DFT results

crystal, space group, theory, Sb 5s electron count per atom (filled states), DOS-weighted average of E − E_F over occupied Sb 5s states [eV], Sb 5p electron count per atom (filled states), DOS-weighted average of E − E_F over occupied Sb 5p states [eV], As 4s electron count per atom (filled states), DOS-weighted average of E − E_F over occupied As 4s states [eV]
SbAs2, No. 12, r2SCAN+rVV10, 1.8, -9.47, 3.1, -3.70, 1.8, -11.20